| formula | space group | method | formation energy per atom [eV per atom] |
|---|---|---|---|
| Li2PdCl4 | C2/m | HSEsol | -1.41 |
| CsNbB2O6 | No. 31 | DFT-PBE | -2.52 |